C_{N} in K2NiPbN6O12 (space group Fm-3) (on 1 of 12 sublattice sites) was studied in DD-RSH-CAM, where its theoretical widest gap in the density of states around EF equals 4.608 eV, its theoretical occupied-unoccupied gap equals 4.608 eV, its total magnetic moment per cell equals 3 μB and its largest local spin magnetic moment μ_spin equals 1.819 μB.
Within PBEsol, the (11-20) facet of RbHgBiBr6 (space group P312) (14.6 Å thick film) is found to have a CBM depth below vacuum of 4.24 eV.
Within PBEsol, the (100) surface of VGa3 (space group I4/mmm) (9.2 Å film) is found to have an E_vac − EF of 4.58 eV.
Within PET-OMat-S (machine-learned potential), the (11-20) facet of HfTi2C2N (space group P3m1) (6.2 Å thick film) is found to have a surface formation energy of 3.00 J m⁻².
Within r2SCAN, Au4InBiSb2 (space group I4/mmm) is found to have an a-axis lattice constant of 5.750 Å and a unit cell dimension c of 11.45 Å.
Within r²SCAN+D3(BJ)-ATM, Zn_{Ga} in Ag2GaBO4 (space group I-4) (on 1 of 5 sublattice sites) is found to have a total magnetic moment per cell of 1 μB and a largest local spin magnetic moment μ_spin of 0.077 μB.
The (110) facet of Y2CuGa (space group P4/mmm) (9.7 Å thick film) was studied in r2SCAN, where its E_vac − EF equals 3.49 eV.
Within r²SCAN+rVV10+SOC, the (001) surface of AuAg (space group Pmma) (5.0 Å film) is found to have an E_vac − EF of 5.03 eV.
Within r2SCAN, Fe_{Pd} in KNaPdSe2 (space group Cmc21) (on 1 of 6 sublattice sites) is found to have a total magnetic moment per cell of 4 μB and a largest local spin magnetic moment μ_spin of 3.469 μB.
Within HSE06, the (110) surface of Ta3Nb4 (space group I4/mmm) (11.6 Å film) is found to have a theoretical band gap of 0.00 eV.
ordered Hf0.25Zr0.5Ti0.25N (space group P4mm) was studied in r2SCAN, where its atomic volume equals 11.4 Å³ per atom.
Within HSE06, Va_{Y}⁰ (next to 4 Cu, 3 Ga and 1 Zn) in Y4Cu2ZnGa (space group R-3m) (32-atom host supercell) is found to have a DOS within ~0.4 eV of EF of 0.578 states/eV per atom.
HfNb2B4 (space group Immm) was studied in PET-OMAD-S (machine-learned potential), where its atomic volume equals 10.6 Å³ per atom.
Within SOGGA, the (010) surface of ScHf2Zr3N6 (space group C2/m) (14.4 Å film) (remark: doubtful: it includes the strain energy of another functional's geometry) is found to have a surface formation energy of 3.24 J m⁻².
A neutral W-on-Nb antisite in NbW3 (space group P42/mmc) (32-atom cell) was studied in PBEsol, where its DOS within ~0.4 eV of EF equals 0.627 states/eV per atom.
The (11-20) facet of CaAuAs (space group P-6m2) (19.5 Å thick film) was studied in MACE-MPA-0 (machine-learned potential), where its surface formation energy equals 0.80 J m⁻².
The (11-20) facet of ordered K0.5Na0.5CuTe (space group P-3m1) (4.4 Å thick film) was studied in r2SCAN, where its surface formation energy equals 0.41 J m⁻².
Co_{Ga}⁰ in TaRuCoGa (space group F-43m) (32-atom supercell, referenced to the pure elements) was studied in MACE-MPA-0 (machine-learned potential), where its formation energy equals 1.55 eV.
Within r²SCAN50, Sn substituting for As in Cs3Li3As2 (space group R-3m) (1 in 8) is found to have a total magnetic moment per cell of 1 μB and a largest local spin magnetic moment μ_spin of 0.297 μB.
Within LDA, the (11-20) facet of RbZnP (space group P-6m2) (12.2 Å thick film) is found to have a theoretical lowest direct band-gap energy E_dir of 1.107 eV.
Within PBEsol, LaTi2O6 (space group I-42m) is found to have a ΔHf of -2.95 eV/atom.
Within GAM, Hf3Ti2In3 (space group P63/mcm) is found to have a DOS within ~0.4 eV of EF of 1.050 states/eV per atom.
Hf_{Cu}⁰ (site 2 of 2) in Hf2Cu3Ga (space group Fmmm) (36-atom supercell, referenced to the pure elements) was studied in PET-OMat-S (machine-learned potential), where its formation energy equals 0.63 eV.
Within MS-PBEl, Bi_{Pt} in PtSbTe (space group P213) (on 1 of 8 sublattice sites) (remark: doubtful: it includes the strain energy of another functional's geometry) is found to have a substitution energy E_sub of 2.40 eV.
RhZnSn (space group F-43m) was studied in r2SCAN, where its DOS within ~0.4 eV of EF equals 0.438 states/eV per atom.
The (110) surface of anatase TiO2 (space group I41/amd) (4.0 Å film) was studied in WC, where its valence band maximum below the vacuum level equals 6.01 eV. In experiments on TiO2 (anatase, I41/amd), the ionisation energy is 7.3 eV (valence band maximum relative to vacuum).
A nanosheet of NpO2F2 (space group R-3m) (1L) was studied in mBEEF, where its valence band maximum below the vacuum level equals 8.21 eV.
Sn7Ge4Si (space group P3m1) was studied in LDA, where its DOS within ~0.4 eV of EF equals 0.133 states/eV per atom.
K2FeRuO6 (space group R-3m) was studied in r2SCAN, where its atomic volume equals 11.6 Å³ per atom.
Within LDA, the (001) surface of ScPd4As2 (space group P42/mnm) (10.0 Å film) (remark: doubtful: it includes the strain energy of another functional's geometry) is found to have a surface formation energy of 1.48 J m⁻².
Within PBEsol, a nanosheet of ZrTe is found to have an E_vac − EF of 3.67 eV.
The (010) facet of K2Li2HfSe4 (space group C2/m) (6.0 Å thick film) was studied in N12-SX (remark: doubtful: it includes the strain energy of another functional's geometry), where its surface formation energy equals 0.54 J m⁻².